Computed values

amorphous In-Ga-O with In:Ga = 2:1, H atom (neighbours Ga at 1.65 Å (which has 4 O), In at 2.18 Å (5 O); nearest O at 2.38 and 2.54 Å) at an O vacancy holding one H (charge +1; as H on metal; the missing O was bonded to 1 In and 2 Ga; nearest metals In at 1.6 Å, Ga at 1.9 Å, Ga at 3.2 Å, In at 3.2 Å and Ga at 3.3 Å) by LAK on r2SCAN geometries (remark: such values missed their lab check, which had only other elements; a learned potential made the glass; includes a lasting rearrangement of the glass) → ²H quadrupole coupling constant C_Q 0.055 MHz, quadrupole asymmetry parameter η 0.41
cubic diamond (C), Al–As defect pair (Al_C–As_C), charge +2, atom: Al with 9 C at 1.79 to 2.18 Å and 1 As at 2.23 Å, part of the defect by HSE06 ΔSCF on r2SCAN geometries (remark: such values missed their lab check, which had only other elements; one k-point can split like atoms by about 0.3 eV) → Al 2p core-level shift with respect to Al_C in the -1 charge state 6.34 eV
α-cristobalite SiO2(101) surface with 4.9 single silanol groups per nm², band of the O-H stretch of weakly hydrogen-bonded OH bonded to Si (the higher in wavenumber of 2 such; 2 modes per cell) at the reacting site before the step Hf-O-H* + ZrCl4 → Hf-O-ZrCl3* + HCl (earlier: HfCl4 binds at O-H and loses Cl as HCl, then H2O replaces the grafted group's Cl with OH, releasing HCl (three times)), A_cell = 1.6 nm² by rev-vdW-DF2 (remark: such values missed their lab check in r2SCAN+rVV10) → intensity-weighted ⟨ν̃_harm⟩ 3623 cm⁻¹
reaction Ni(Me-amd)2(g) + 7 CH3CH(CH3)OH(g) → Ni(s) + 7 CH3C(CH3)O(g) + 2 N2(g) + 8 CH4(g), Me-amd: N,N'-dimethylacetamidinate by optB88-vdW//rev-vdW-DF2 (remark: this method missed its lab check, putting depositions too far uphill) → reaction energy (electronic) -2.28 eV, Gibbs reaction energy at 200 °C, all gases at 1 bar each -9.88 eV, Gibbs reaction energy at 300 °C, all gases at 1 bar each -11.24 eV, Gibbs reaction energy at 400 °C, all gases at 1 bar each -12.59 eV
amorphous In2O3, O atom (bonded to 4 In; 3.57 Å from the defect) at an O vacancy (charge 0; the missing O was bonded to 4 In; nearest metals In at 2.0 Å, In at 2.1 Å, In at 2.3 Å, In at 2.8 Å and In at 3.4 Å) by DFT-r2SCAN (remark: such values missed their lab check; a learned potential made the glass; the structure isn't a minimum in HSE06; it may ionize in a larger cell) → C_Q(¹⁷O) -1.78 MHz, quadrupole asymmetry parameter η 0.57
pristine (0001) facet of hexagonal-phase La2O3, S atom (in SH; bonded to H, and to 3 La of the surface) of reacted H2S (split into SH (on La) and H (on O)), at a coverage of 0.83/nm² by r2SCAN+rVV10 (remark: other products may be lower) → d_S-H 1.35 Å, shortest S(adsorbate)–La(surface) bond length 3.09 Å, maximum S–La bond distance to the substrate 3.16 Å, perpendicular height above the outermost heavy atom of the adsorbate-free substrate 1.6 Å
gas-phase ion-pair formation e⁻ + BH(tBu)2 → B(tBu)2⁺ + H⁻ + e⁻ by PBE0-D3(BJ)//ωB97X-D3(BJ) (remark: not checked against measurements) → thermodynamic threshold (T = 0 K) 9.11 eV
aqueous oxidation of the Si-Sb bond of SiH2(OH)-SbH2 (a cluster model of antimony-doped silicon) by ClO⁻, 3 additional explicit water molecules, 1 M etchant, single-step oxidation by r2SCAN-D4/SMD//B3LYP-D4 (remark: this method missed its lab check) → relative Gibbs energy of the pre-reactive complex (25 °C, separated reactants as zero) 15.1 kJ mol⁻¹, Gibbs energy of the transition state relative to the separated reactants (Si-O forms, Sb-O forms, Si-Sb breaks and O-Cl breaks, 25 °C) 32.0 kJ/mol, relative free energy of the product complex (PC) at 25 °C, with the sum of the isolated reactants set to zero -383.3 kJ mol⁻¹
TiO2-ended tetragonal SrTiO3(001) after HBr adsorption at 2.5 per nm² on the bare surface, A = 1.21 nm² per surface cell by r2SCAN+rVV10 (remark: a rebuilt layer, which a real surface needn't reach) → mean net Bader charge before modification, lifted surface O atoms bonded to 2 added H atoms -1.25 e, average Bader charge after modification on lifted surface O bonded to 2 added H -1.22 e
F-terminated Si0.5Ge0.5(100)-(2×1) surface with one F per dimer atom, etch step (*Ge)GeF3 + HF(g) → *GeH + GeF4(g) (HF breaking the last Ge-Ge back bond; once the site has reacted with 2 F2), A = 1.22 nm² per surface cell by HSE06-D3(BJ)//r2SCAN+rVV10 (remark: not checked against measurements; one random arrangement of the alloy) → reactant adsorption energy before reaction (negative means binding) -0.36 eV, reaction energy from the separated reactants to the separated products 0.40 eV, E(adsorbed products) − E(separated reactants) -0.03 eV, desorption energy (E_des) of the gas-phase product 0.43 eV
monoclinic HfO2, F–In defect pair (F_O–In_Hf), charge -1, spin 1/2, on the O site with 3 Hf at a mean 2.08 Å, about C1 symmetry, nucleus: O with 2 Hf at 2.01 to 2.02 Å and 1 In at 2.29 Å, 2.29 Å from the atom with the most spin by DFT-HSE06 (remark: this charge is never the stable one) → integrated p spin density inside the atomic PAW sphere 0.022 electrons
interstitial O near the SiO2/4H-SiC interfaces on both polar faces, 0.3 Å into 4H-SiC from interface 1, Si face (0001) of 4H-SiC against SiO2, bonded to 1 C + 1 Si at charge 0 and to 4 Si at charge -2 by DFT-r2SCAN (remark: one site in one model; its depth differs with its charge; the same calculation in HSE06 missed its lab check) → effective Hubbard correlation energy U of the defect at charge -1 -4.68 eV
monoclinic O2Zr in P2_1/c, interstitial Zr, μ_tot(q = +1) = 1 μB, μ_tot(q = 0) = 0 μB by HSE06 + one-dimensional multiphonon theory (remark: near or past the s-wave limit, so it only shows fast capture; such values missed their lab check badly, and real capture can be far faster) → direct MPE electron capture cross section at 300 K (initial charge +1) 3.3e-13 cm², direct MPE electron capture cross section at 150 K (initial charge +1) 6.2e-13 cm², direct MPE electron capture cross section at 450 K (initial charge +1) 2.2e-13 cm², electron trapping coefficient at 300 K via direct multiphonon emission, trap charge state +1 prior to capture 2.2e-06 cm³/s, local Arrhenius activation energy of the electron-capture cross-section σn at about 300 K, trap charge +1 before capture -0.02 eV
bare Ge(100), with buckled dimers (p(2×2)), surface Ge atom (bonded to 3 Ge, and to N of the adsorbate; 0.5 Å below the adsorbate-free surface's top heavy atom; one of 2 alike) beside the adsorbed product of the step Ti(NMe2)4 → Ti(NMe2)3* + NMe2*, coverage 0.78 per nm² by r2SCAN+rVV10 (remark: the product may have lower forms) → minimum bond distance r_min(Ge–Ge) 2.45 Å, largest bonded Ge–Ge distance 2.50 Å, Ge–N bond length to the adsorbate 1.88 Å
5-fold site of α-AlF3(01-12), ligand transfer F* + AlCl(CH3)2 → Cl* + AlF(CH3)2, which hands Cl to a top Al atom (originally bonded to 5 F; already with 1 Cl in place of as many F), A = 1.92 nm² per surface cell by ωB97M-V//r2SCAN+rVV10 (remark: not checked against measurements) → lowest bound-state energy found, referenced to the separated reactants -2.71 eV
reaction AlH(CH3)2* → AlH(CH3)* + CH3* on Al-terminated RuAl(100) precovered with 2.5 Me-amd per nm², 1.61 nm² cell, Me-amd: N,N'-dimethylacetamidinate by optB88-vdW//rev-vdW-DF2 (remark: the same calculation in rev-vdW-DF2 missed its lab check on clean surfaces' barriers) → activation barrier relative to the adsorbed reactant 0.94 eV, reverse barrier referenced to the products adsorbed separately 0.86 eV, transition-state level on the energy profile, with the gas-phase reactant as zero -0.84 eV
the aqueous oxidation of the Si-Si bond of SiH2(OH)-SiH3 (a cluster model of silicon) by H2O2 with HCl, 3 further explicit waters, etchant at 1 mol/L, its parts already together, multistep oxidation by ωB97M-V/SMD//B3LYP-D4 (remark: this method missed its lab check) → Gibbs free energy barrier at 25 °C (largest rise from the reactants or any preceding minimum) 93.2 kJ mol⁻¹, log10 of the Eyring rate constant per bond (s⁻¹) at 25 °C and 1 M preassociated etchant -3.5
dissociation of adsorbed SiHCl3 into SiHCl2* and Cl* on Si-terminated TaSi2(10-12) bearing 3.9 N(CH3)2 per nm², lateral cell area: 1.53 nm² by harmonic transition-state theory on optB88-vdW//rev-vdW-DF2 (remark: the same calculation in rev-vdW-DF2 missed its lab check on clean surfaces' barriers; the barrier may be too low, as DFT didn't follow the whole path) → log10 of the forward rate coefficient in s⁻¹ at 200 °C 1.4, log10 of the forward rate coefficient in s⁻¹ at 300 °C 3.4, log10 of the forward rate coefficient in s⁻¹ at 400 °C 4.9, decadic logarithm of the reactive sticking coefficient at 300 °C in the absence of blocking by the layer -8.7
t-phase Hf0.75Zr0.25O2 (space group P42/nmc) with 6.25 cation% Ge, zero stress, one Hf23Zr7Ge2O64 special quasirandom structure (SQS) by DFT (LDA) (remark: not checked against measurements; the cell is held, and may deform if free) → mean optical dielectric constant 5.24
Mo(110) (clean), band of the C-H stretch of CH3 bonded to Mo and Si (the 3rd highest in wavenumber of 3 such; one mode per cell) at the reacting site before the step F* + SiMe3* → SiMe3F (earlier: SiMe3F dissociates at its bond to F), A_cell = 1.1 nm² by r2SCAN+rVV10 → d_avg of the bonds involved in the stretching mode 1.128 Å, longitudinal interatomic force constant (Cartesian IFC) of the bond 20.9 eV/Å²
amorphous Ga-Zn-O with Ga:Zn = 1:1, Ga atom (neighbours O at 1.83, 1.85, 1.86 and 1.88 Å; nearest metal Ga at 3.02 Å; 4.72 Å from the defect) at an O vacancy holding one H (charge 0; as H on metal; the missing O was bonded to 2 Ga and 2 Zn; nearest metals Zn at 1.8 Å, Ga at 2.1 Å, Zn at 2.6 Å, Ga at 2.8 Å and Zn at 3.1 Å) by DFT-r2SCAN (remark: a learned potential made the glass; it may ionize in a larger cell; this form is never the stable one in HSE06) → local s spin magnetization inside the PAW sphere 0.006 electrons, p component of the local spin magnetization in the PAW sphere 0.000 electrons, l = 2 spin population in the atom's PAW augmentation sphere 0.001 electrons
amorphous multicomponent oxide with In, Ga and Zn cations in a mole ratio of 2:3:1, O atom (bonded to 2 In, 1 Ga and 1 Zn; 3.56 Å from the defect) at interstitial H (charge +1; as a hydroxyl; nearest metals Ga at 2.4 Å, Ga at 2.5 Å, Ga at 2.6 Å, In at 2.8 Å and Zn at 2.8 Å) by HSE06 on r2SCAN geometries (remark: such values missed their lab check; a learned potential made the glass) → C_Q(¹⁷O) -2.26 MHz
α-Ga2O3 (R-3c) with Si on 6.25% of the Ga sites (2.6×10²¹ cm⁻³), periodic array of neutral dopants, at the undoped r2SCAN lattice, no spin-orbit coupling by TASK on r2SCAN geometries (remark: not checked against measurements) → free-electron-to-donor ratio n/ND 1
a Ge vacancy near the interface of SiO2 on Si0.75Ge0.25(110) strained to Si, 4.8 Å into the Si0.75Ge0.25 from interface 1, at a site bonded to 1 Ge + 3 Si, Fermi level at the VBM of Si0.75Ge0.25, against Ge by DFT-r2SCAN (remark: one site in one model; not checked against measurements) → E^f (q = +1) 3.74 eV, E^f (q = -2) 4.01 eV
amorphous In-Zn-O with In:Zn = 1:2, O atom (bonded to 2 In and 2 Zn at 1.92 to 2.21 Å), undefected host, quenched structure no. 7 by r2SCAN with semicore states (remark: such values missed their lab check; a learned potential made the glass) → C_Q(¹⁷O) -1.30 MHz
the aqueous cleavage of the Ge-Si bond of GeH2(SiH3)-SiH3 (a cluster model of SiGe) by OH⁻, 1 further explicit water, etchant at 1 mol/L, direct path with no adduct by DLPNO-CCSD(T)/CBS//B3LYP-D4 plus ωB97M-V/SMD solvation (remark: this method missed its lab check; with so few waters the separated reactants lie too high, so the etchant seems too reactive) → relative Gibbs energy of the pre-reactive complex (25 °C, separated reactants as zero) 28.1 kJ mol⁻¹, Gibbs free energy change from the isolated reactants to the first transition state, where the germanium–oxygen bond forms and the germanium–silicon bond breaks, at 25 °C 95.7 kJ mol⁻¹, ΔG(INT) relative to isolated reactants (bond cleaved, new group on central atom, T = 25 °C) 83.6 kJ mol⁻¹, G(TS2) − G(separated reactants) for H transfer at 25 °C 101.8 kJ mol⁻¹, relative free energy of the product complex (PC) at 25 °C, with the sum of the isolated reactants set to zero 25.5 kJ mol⁻¹
4H-CSi, Mo interstitial, 4H polytype, charge +2, spin 1, about Cs symmetry, nucleus: Mo with 6 C at 2.13 to 2.30 Å and 6 Si at 2.20 to 2.57 Å, part of the defect and with the most spin by DD-PBE0 on HSE06 geometries (remark: the ground state is unsure) → Voronoi spin population of the atom 1.036 electrons
Na_i in amorphous Ta4N, optimized from starting points in the largest free-volume pockets, avg. over sites by DFT-r2SCAN (remark: a learned potential made the glass) → net atomic charge of Na at its resting site from Bader analysis 0.70 e, Bader volume of Na at rest 6.7 Å³, magnetic moment of Na at rest 0 μB, nearest-neighbour distance from Na at its equilibrium position 2.47 Å
amorphous In-Zn-O with In:Zn = 1:3, Zn atom (bonded to 4 O; 3.42 Å from the defect) at an O vacancy (charge 0; the missing O was bonded to 2 In and 1 Zn; nearest metals In at 2.0 Å, In at 2.1 Å, Zn at 2.6 Å, Zn at 2.8 Å and Zn at 3.4 Å) by DFT-r2SCAN (remark: not checked against measurements; a learned potential made the glass; it may ionize in a larger cell; with the core hole its sign may differ) → Zn 1s binding energy shift in the initial-state approximation, relative to the Zn mean in the pristine film -0.06 eV, defect-induced initial-state shift in the Zn 1s binding energy of the same atom 0.01 eV
second transition state in the aqueous cleavage of the Si-O bond of Si(CH2CH2CF3)(OH)2-OSiH3 (a cluster model of a low-k film or a silane's monolayer) by H3PO4, 3 further explicit waters, etchant at 1 mol/L, associative path; at this point: Si-O breaks by ωB97M-V/SMD//B3LYP-D4 → Si(central)–O(leaving) Wiberg index 0.22, intrinsic atomic orbital partial charge on the central silicon atom 1.80 e, IAO partial charge of the leaving oxygen atom -0.86 e
AlSb, Cl substituting for Sb, charge-neutral defect, Cl relaxed from the lattice site to an interstitial-like position next to a vacancy by DFT-r2SCAN → Cl off-site displacement Δr 1.14 Å
the reaction HCHO* → CH2* + O* on Ru(0001) precovered with 2.5 acac per nm², 1.59 nm² cell, acac: acetylacetonate by r2SCAN+rVV10//rev-vdW-DF2 (remark: not checked against measurements) → reaction energy with each species adsorbed separately -1.10 eV